Crystal & Space group & System & Functional & Result \\
\hline
CaLa2Ir & - & (11-20) film, about 8 Å thick (on the ordered crystal's own axes), with Y for the outermost Ca & HISS & calculated band gap 0.0 eV \\
PbO2(0 0 1) surface & Pnnm & 8.5 Å thick layer & r2SCAN meta-GGA & surface energy 1.4 J m-2 \\